{"formula": "Fe2Co7Pt3", "sg": "Cm", "xc": "DFT-r2SCAN", "remark": "doubtful: it relaxed to a cell whose proportions differ from the given one's by over 8%", "net magnetization [μB/atom]": 1.7}
{"formula": "Co8NiAg", "sg": "P3m1", "case": "+1% biaxial strain in the (11-20) plane", "xc": "DFT-r2SCAN", "net magnetization [μB/atom]": 1.5}